First-principles data

CoIrO₃ (P6₃/mmc, No. 194) was studied in r2SCAN+U, where its theoretical density equals 9.02 g cm⁻³, its E_hull (compound itself excluded from the hull) equals 218 meV per atom and its DOS at EF equals 0.33 per eV per atom.

Within r2SCAN meta-GGA, YbNbSiO5 (P-1) is found to have a theoretical density of 6.30 g cm⁻³, an atomization energy per atom of 6.47 eV atom⁻¹ and a DOS at EF of 0.496 per eV per atom.

Ba₃O₂(O₂) (C2/m, No. 12) was studied in r2SCAN meta-GGA, where its theoretical density equals 5.84 g cm⁻³ and its atomization energy per atom equals 4.95 eV atom⁻¹.

Within r2SCAN+U, Cu₃NiO₅ (P6₃/mmc, No. 194) is found to have a theoretical density of 5.82 g cm⁻³, an E_hull (compound itself excluded from the hull) of 142 meV per atom and a DOS at EF of 0.32 per eV per atom.

Within r2SCAN meta-GGA, In2AlO4 (P2/m) is found to have a theoretical density of 6.19 g cm⁻³, an E_hull (compound itself excluded from the hull) of 49 meV per atom, an atomization energy per atom of 5.06 eV atom⁻¹ and a DOS at EF of 0.03 per eV per atom.

ScZn₂Ga (Pnma, No. 62) was studied in r2SCAN meta-GGA, where its theoretical density equals 6.24 g cm⁻³, its E_hull (compound itself excluded from the hull) equals 66 meV per atom, its atomization energy per atom equals 2.86 eV atom⁻¹ and its DOS at EF equals 0.29 per eV per atom.

BaHfWO₆ (Pnnm, No. 58) was studied in r2SCAN meta-GGA, where its theoretical density equals 7.78 g cm⁻³, its E_hull (compound itself excluded from the hull) equals 63 meV per atom and its atomization energy per atom equals 6.83 eV atom⁻¹.

KOsBeH₇ (P321, No. 150) (no spin) was studied in r2SCAN meta-GGA, where its theoretical density equals 3.85 g cm⁻³ and its atomization energy per atom equals 3.10 eV atom⁻¹.

Within r2SCAN meta-GGA, Ru3Au5 (Pmmn) is found to have a theoretical density of 16.68 g cm⁻³, an E_hull (compound itself excluded from the hull) of 33 meV per atom, an atomization energy per atom of 4.47 eV atom⁻¹ and a DOS at EF of 0.51 per eV per atom.

ZnWSiN₄ (R3, No. 146) was studied in r2SCAN meta-GGA, where its theoretical density equals 6.09 g cm⁻³, its E_hull (compound itself excluded from the hull) equals 88 meV per atom and its atomization energy per atom equals 5.42 eV atom⁻¹.

SiSb (P6₃/mmc, No. 194) (no spin) was studied in r2SCAN meta-GGA, where its theoretical density equals 4.16 g cm⁻³ and its atomization energy per atom equals 3.49 eV atom⁻¹.

Co3NiCu6 (R3m) was studied in r2SCAN meta-GGA, where its theoretical density equals 9.20 g cm⁻³, its E_hull (compound itself excluded from the hull) equals 47 meV per atom, its atomization energy per atom equals 4.18 eV atom⁻¹ and its DOS at EF equals 0.54 per eV per atom.

Nb₂HgZn₂Al₂Si₂ (Cmcm, No. 63) was studied in r2SCAN meta-GGA, where its theoretical density equals 7.14 g cm⁻³, its atomization energy per atom equals 3.93 eV atom⁻¹ and its DOS at EF equals 0.213 per eV per atom.

Sr₂Lu₂O₅ (Pnma, No. 62) was studied in r2SCAN meta-GGA, where its theoretical density equals 6.86 g cm⁻³, its E_hull (compound itself excluded from the hull) equals 85 meV per atom and its atomization energy per atom equals 6.34 eV atom⁻¹.

Within r2SCAN meta-GGA, Ti₃N (P6₃22, No. 182) is found to have a theoretical density of 4.75 g cm⁻³, an E_hull (compound itself excluded from the hull) of 14 meV per atom, an atomization energy per atom of 5.79 eV atom⁻¹ and a DOS at EF of 0.35 per eV per atom.

PtOF₂ (Pbcn, No. 60) was studied in r2SCAN+rVV10, where its theoretical density equals 9.04 g cm⁻³, its E_hull (compound itself excluded from the hull) equals 5 meV per atom and its atomization energy per atom equals 3.84 eV atom⁻¹.